Calculated properties

| Crystal | Symmetry | Case | Theory | Remark | Electron affinity (EA) [eV] | experiment |
|---|---|---|---|---|---|---|
| GeSi2 | C2/m, #12 | (100) face, H-capped slab of thickness 17.5 Å | HSE06 | - | 3.51 | - |
| Mg2SSe | P3m1 | (11-20) surface, 8.3 Å film | HSE06@PBE | - | 3.05 | - |
| cubic aluminium antimonide | - | (110) face, 19.5 Å thick film | PBE+D3(BJ) | - | 4.18 | electron affinity = 3.6 eV (single crystal, (110) face, 300 K) |
| InGaS2 | R3m, #160 | atomically thin sheet, 4-layer stack | rev-vdW-DF2 | doubtful | 4.53 | - |
| t-zirconium(IV) oxide | - | (100) face, 21.7 Å thick film | HSE06@PBE | - | 1.62 | ZrO2 (phase not stated): electron affinity = 2.5 eV |
| beta-anhydrous magnesium chloride | P-3m1, #164 | atomically thin sheet, 1-layer slab | rVV10 | - | 2.34 | - |
| w-boron nitride | P6_3mc, #186 | (10-10) face, 13.3 Å thick film | RPBE | - | 2.48 | BN (cubic, F-43m): electron affinity = -0.3 eV |
| H4NBr | P-43m | (110) surface, 11.2 Å film | TPSS | - | 1.57 | - |
| Al3NPAs | P3m1, #156 | (11-20) face, 5.5 Å thick film | HSEsol | - | 4.38 | - |
| MnPtS4 | P2/m, #10 | atomically thin sheet, 1-layer slab | rev-vdW-DF2 | - | 5.78 | - |
| MgTe | - | (11-20) film, about 9 Å thick, with Se for the outermost Te | LAK | - | 2.94 | - |
| SnPbSeTe | P4/nmm | (100) surface, 6.6 Å film | LAK | - | 3.91 | - |
| CsCl-type potassium iodide | - | (110) face, 9.2 Å thick film | r2SCAN+D4 | - | 1.54 | KI (Fm-3m): electron affinity = 1.1 eV |
| Al2GeSiO7 | Cm, #8 | (010) face, 11.8 Å thick film | LAK | - | 3.86 | - |
| rucklidgeite (PbBi2Te4) | - | atomically thin sheet, 1-layer slab | LAK | - | 4.00 | - |
| rutile-type silicon(IV) oxide | - | (001) face, 6.7 Å thick film | PBEsol | - | 4.69 | SiO2 (amorphous): electron affinity = 0.9 eV (300 K, approximate) |
| BiSbSe3 | R3m, #160 | atomically thin sheet, 1-layer slab | PBEsol+D3(BJ) | - | 4.79 | - |
| tetragonal SrTiO3 | I4/mcm | (100) surface, 8.2 Å film | PBE | - | 3.64 | SrTiO3 (Pm-3m): electron affinity = 3.9 eV |
| GaAlSb2 | R3m | (11-20) surface, 8.8 Å film | r2SCAN | - | 3.99 | - |
| Hg3SeTe2 | P3m1 | (11-20) surface, 4.5 Å film | PBEsol | - | 3.86 | - |
| Si2GeN4 | P2_1/m, #11 | (010) face, 6.0 Å thick film | PBE | - | 4.69 | - |
| Mo3WS8 | - | atomically thin sheet | HSE06 | - | 3.94 | - |
| TiRuTe | F-43m, #216 | (110) face, 4.3 Å thick film | WC | - | 3.98 | - |
| GeC | - | sheet | PBE | - | 2.76 | - |
| SbAsO4 | - | Cl substitutional on O (site 3 of 3) in a sheet, on 1 of 16 sublattice sites | PBEsol | - | 5.01 | - |
| YSc4N5 | C2/m | (100) surface, 13.9 Å film | PBEsol | - | 3.60 | - |
| YCuTe2 | P3m1, #156 | (11-20) face, 6.4 Å thick film | PBEsol | - | 4.03 | - |
| Mg3SSe2 | P3m1, #156 | (11-20) face, 8.3 Å thick film | MS2 | - | 3.07 | - |
| zinc-blende CuCl | F-43m | (110) surface, 5.8 Å film | PBE+D3(BJ) | doubtful: the cells may differ in a second way, such as a distortion that only some of them made, so their differences needn't come from the stated change | 3.82 | - |
| Mg2CdO3 | I4/mmm, #139 | (110) face, 8.9 Å thick film | PBE0@PBE | - | 2.54 | - |
| RbScO2 | P6_3/mmc, #194 | (11-20) face, 4.9 Å thick film | r2SCAN | - | 0.85 | - |
| ZrTiO4 (zirconium titanate) | C2/m, #12 | (100) face, 10.1 Å thick film | PBEsol | - | 4.03 | - |